Calculated properties

Formula  Case  Theory  Remark  Ti 2p3/2 CLS relative to the substrate component [eV]
pristine C54 TiSi2(001)  surface Ti atom (bonded to 8 Si, and to O of the adsorbate; 0.1 Å above the adsorbate-free surface's top heavy atom; one of 2 alike) beside reacted MoO2Cl2 (split into ClMoO2 (on Si and Ti) and Cl (on Ti)), coverage 0.64 per nm²  PBEsol ΔSCF on r2SCAN+rVV10 geometries  its lab check passed, but had no case like this; the thin slab distorts; the surface is metastable, as it has a lower form; other products may be lower  0.78
bare TiN (100) substrate  surface Ti atom (bonded to 5 N, and to Cl of the adsorbate; 0.1 Å above the adsorbate-free surface's top heavy atom; one of 2 alike) beside the adsorbed product of the step MoO2Cl* → MoO2* + Cl* (earlier: MoO2Cl2 dissociates at its bond to Cl), coverage 0.86 per nm²  PBEsol ΔSCF on r2SCAN+rVV10 geometries  its lab check passed, but had no case like this; the product may have lower forms  0.52